DFT results

Compound, Symmetry, Case, Functional, Remark, Surface energy [J/m²]
YScAgCu, F-43m, "(110) surface plane, t_film = 9.7 Å", rev-vdW-DF2, doubtful: it includes the strain energy of another functional's geometry, 1.23
Ta3W2Mo3, Immm, "(100) surface, 8.0 Å film", PET-OMat-S (machine-learned potential), -, 3.42
Pd5Cu4, I4/mmm, "(110) surface plane, t_film = 22.7 Å", HSE, doubtful: it includes the strain energy of another functional's geometry, 1.44
AgAlTe2, Pmn21, "(110) surface, 7.9 Å film", GGA-PBEsol, doubtful: this method may have relaxed the cell to another structure than the given one, 0.26
Ta3Au2, I4/mmm, "(001) surface plane, t_film = 7.6 Å", HSE, doubtful: it includes the strain energy of another functional's geometry, 1.90
NbWO4, I41md, "(110) surface, 7.3 Å film", r²SCAN, -, 1.40
PdAu2Sn2Sb2, C2/m, "(110) surface, 11.9 Å film", HSE, doubtful: it includes the strain energy of another functional's geometry, 0.63
Na2CrF4, P2_1/c, "(010) surface plane, t_film = 18.7 Å", MACE-MPA-0 (machine-learned potential), -, 0.40
V2Al3, P4_132, "(110) surface plane, t_film = 9.4 Å", WC, doubtful: it includes the strain energy of another functional's geometry, 2.18
ZrTiSn, I4/mmm, "(100) surface, 4.0 Å film", HISS, doubtful: it includes the strain energy of another functional's geometry, 1.91
MgCu2Se2, R-3m, "(11-20) surface plane, t_film = 15.7 Å", WC, doubtful: it includes the strain energy of another functional's geometry, 0.51
Mn2Co3Al, Cmmm, "(010) surface plane, t_film = 17.8 Å", HSE, doubtful: it includes the strain energy of another functional's geometry, 1.45
NbAu4, I4/m, "(110) surface plane, t_film = 13.5 Å", GGA-PBEsol, -, 1.28
AgAl, P4/mmm, "(100) surface plane, t_film = 12.8 Å", r2SCAN+SOC, doubtful: it includes the strain energy of another functional's geometry, 0.99
UNi2P2, I4/mmm, "(100) surface, 3.7 Å film", r²SCAN, -, 1.49
HfGeO4, P-42_1m, "(100) surface plane, t_film = 11.6 Å", MACE-MPA-0 (machine-learned potential), -, 0.87